* Y-Rh-Pt compound Y2RhPt5 (Pbam), neutral platinum vacancy defect (site 2 of 3), 32-atom cell, from the pure elements: HSE06 (remark: doubtful: it includes the strain energy of another functional's geometry) E_form 1.92 eV
* Cu2ZnSiSe4 (Pmn21), Bi substituting for Si, 1 in 4: LDA (remark: doubtful: it includes the strain energy of another functional's geometry) substitution energy E_sub 1.72 eV
* titanium tantalum antimonide (TiTaSb) (I4/mmm): r2SCAN cell length a 4.035 Å, c-axis length 14.33 Å, crystallographic density Dx 9.982 g/cm^3, mean NN distance 2.813 Å, smallest interatomic separation 2.793 Å
* potassium mercury selenide (KHgSe) (C2/m), (001) face, 21.7 Å film: rSCAN (remark: doubtful: it includes the strain energy of another functional's geometry) γ_surf 0.16 J/m2
* Sc-Zr-In compound ScZrIn, (100) thin film, about 8 Å thick: HISS+SOC E_vac − EF 3.04 eV
* PtNiGa (C2/m), (110) surface, 10.2 Å film: r2SCAN E_vac − EF 4.95 eV
* Ca-Y-Au compound Ca2YAu3 (Cmmm), (010) face, 7.6 Å film: HSE06 theoretical band gap 0.00 eV
* ordered CdSe0.25S0.25Te0.5 (I-4): N12-SX theoretical band gap 1.52 eV
* Sr-Mg-Au compound SrMg2Au (Cmcm): PBEsol E_f -0.48 eV atom⁻¹
* ZrTiI4 (Cm): HSE12 theoretical smallest valence-to-conduction band gap at the same k-point 0.483 eV
* molybdenum platinum silicide (MoPt2Si3) (Pmc2_1), palladium on the platinum site (10-fold site), 1 in 8: r2SCAN substitution energy E_sub 0.31 eV
* (001) MnGeO3 surface (C2/c), 10.3 Å film: HSE06 (remark: not the ground state) maximum local spin moment 4.457 μB
* Au5Ag (P-62m), (10-10) surface, 4.3 Å film: r2SCAN average DOS within approximately ±0.2 eV of the Fermi level 0.231 states/eV per atom
* cesium tin antimonide (CsSnSb) (C2/m), (010) face, 8.9 Å film: HSE06 theoretical band gap 0.75 eV
* beta-Si3N4: PBEsol+D3 theoretical band gap 4.21 eV [experiment: Si3N4 (amorphous): band gap 5.0 eV (approximate value)]
* SnCdP2 chalcopyrite: r2SCAN B0 65 GPa
* 1T-TiSSe (P3m1), sheet, 2 layers: r²SCAN+D3(BJ) mean NN distance 2.458 Å, separation of the outermost nuclei along the surface normal 8.860 Å, mean interlayer distance 5.928 Å
* uranium platinum carbide (U2PtC2) (I4/mmm), neutral boron at an interstitial site, 25-atom cell: PBEsol displacement d_max of the most displaced host atom 0.409 Å
* magnesium palladium antimonide (MgPd4Sb) (C2/m): PBEsol cell length a 4.591 Å, unit-cell edge length b 9.048 Å, c-axis length 4.620 Å
* Y-Zn-Ga compound Y4ZnGa3 (Imm2), (100) face, 7.9 Å film: HSE06 (remark: doubtful: it includes the strain energy of another functional's geometry) γ_surf 1.24 J/m2
* Ba-Cu-Zn-Al compound BaCuZnAl (R3m), neutral antisite zinc on the copper sublattice, 32-atom cell, from the pure elements: MACE-MPA-0 (machine-learned potential) E_form 0.08 eV
* Hf2ZrTiS8 (P3m1), neutral S vacancy (site 6 of 8), 36-atom cell, from the pure elements: HSE06+D3(BJ) (remark: doubtful: it includes the strain energy of another functional's geometry) E_form 2.09 eV
* Pt-Ni-Ag compound Pt2NiAg (R-3m): PET-OMat-S (machine-learned potential) (remark: without LO-TO splitting) ω_max(Γ) 238 cm-1
* Pt-Ag compound PtAg2 (P2/m), (100) face, 20.8 Å film: HISS average DOS within approximately ±0.2 eV of the Fermi level 0.287 states/eV per atom